First-principles data

Crystal & Space group & Case & Functional & Remark & Defect formation enthalpy ΔH$_f$ [eV] \\
\hline
Sb1 Te5 & P2/m & neutral vacancy on the Te sublattice (next to 6 Te), 48-atom cell, Sb-rich & HSE & doubtful: it includes the strain energy of another functional's geometry & 0.69 \\